Calculated properties

(101) PtInGe surface (P4/nmm) by r²SCAN -> surface energy γ 0.81 J m⁻²